Computed values

[r²SCAN] Bi1 Cl12 Cs4 V1 (P-3m1, trigonal): maximum spin magnetic moment on a single atom = 0.535 μ_B
[GGA-PBE] Al1 Cr1 Fe1 Sb1 (P21, monoclinic), -1% uniaxial strain along [001]: volume = 15 Å^3/atom
[GGA-PBEsol] Al1 Ga1 N2 (Pmc21, orthorhombic): volume = 11 Å^3/atom
[GGA-PBEsol] O8 Ru3 W1 (R-3, rhombohedral): electronic density of states near the Fermi level (within about 0.4 eV) = 0.618 states/eV per atom
[GGA-PBE] Ag2 Au1 In1 (Fm-3m, cubic), at 6 GPa: a = 6.600 Å, density ρ = 12.19 g/cm3, mean nearest-neighbor separation = 2.858 Å, shortest Ag nearest-neighbour distance = 2.858 Å, longest Ag bond length in the first coordination shell = 2.858 Å, relative volume variation = -5.566 %
[GGA-PBEsol] O4 Si1 Ti1 (P2, monoclinic), +1.5% biaxial strain in the (100) plane: longest O bond length in the first coordination shell = 1.814 Å, ε⊥ (normal to the (100) plane) = 0.091 %
[LDA] N2 O1 Si2 (Cmc21, orthorhombic) (remark: without LO-TO splitting): highest-frequency Γ mode without LO–TO splitting = 1078 1/cm
[r²SCAN] Na2 O3 Sn2 (R-3m, rhombohedral): volume = 18 Å^3/atom
[MACE-MPA-0 (machine-learned potential)] Cd1 In2 O6 Sn1 (P-6m2, hexagonal) (remark: without LO-TO splitting): highest-frequency Γ mode without LO–TO splitting = 600 1/cm
[GGA-PBE] As2 Mn1 Nb1 (P-3m1, trigonal), +1% biaxial strain in the (0001) plane (remark: doubtful: it relaxed to a cell whose proportions differ from the given one's by over 8%): magnetic moment = 0.9 Bohr magnetons per atom
[MEAM (force field)] wurtzite AlN, +3.6% biaxial strain in the (0001) plane, other dimensions held: total energy per atom referenced to zero strain = 40.21 meV/atom, mean in-plane stress σ∥ (positive = tensile) = 15.58 GPa
[GGA-PBEsol] spinel ZnNi2O4, +2% biaxial strain in the (111) plane, other dimensions held: magnetic moment = 0.3 Bohr magnetons per atom
[GGA-PBEsol] Ag3 Cu1 Ni2 Sn2 (P-4m2, tetragonal), +1.6% biaxial strain in the (001) plane: volume = 15 Å^3/atom
[WC] Be2 Cd1 N2 (P-3m1, trigonal): harmonic mean of the directional hole effective masses = 0.656 mₑ
[GGA-PBE] Hf1 S4 Sn1 (Cmmm, orthorhombic), +2% biaxial strain in the (001) plane: total energy per atom referenced to zero strain = 5.966 meV/atom, mean in-plane stress σ∥ (positive = tensile) = 2.062 GPa
[GGA-PBEsol] Co1 Ir1 Ru1 W1 (Pmmm, orthorhombic), +0.75% uniaxial strain along [100]: a = 3.738 Å, cell length b = 3.726 Å, lattice constant c = 3.807 Å, density ρ = 16.79 g/cm3, mean nearest-neighbor separation = 2.639 Å, shortest Ir nearest-neighbour distance = 2.639 Å